Computed values

## rhombohedral Ni3C
GGA-PBE results
theoretical density: 7.89 g/cm3
energy above the lowest-energy combination of other phases: 58 meV per atom
cohesive energy (E_coh): 5.48 eV atom⁻¹
electronic DOS g(EF): 0.73 per eV per atom
measured: Ni3C (trigonal, R-3c): density = 7.957 g/cm³

## Gd3Ir2In3Bi (P-6)
r2SCAN meta-GGA results
theoretical density: 11.05 g/cm3
energy above the lowest-energy combination of other phases: -2 meV per atom
cohesive energy (E_coh): 4.77 eV atom⁻¹
electronic DOS g(EF): 0.40 per eV per atom